With PET-OMat-S (machine-learned potential), we obtain for monoclinic Co₂CuAl₃ (space group C2/m) a lowest optical-branch frequency at the BZ center (negative for an imaginary mode) of 116.5 cm⁻¹.
With SevenNet-0 (machine-learned potential), we obtain for cubic Tl₂KVF₆ (space group Fm-3m) a lowest optical-branch frequency at the BZ center (negative for an imaginary mode) of -86.40 cm⁻¹.